Crystal, Symmetry, System, Functional, Cell volume per atom [Å^3/atom]
PtCoSi4, R-3m, -, PBEsol, 14.1
LaYGa2O6, No. 123, 12 GPa, SevenNet-l3i5 (machine-learned potential), 11.0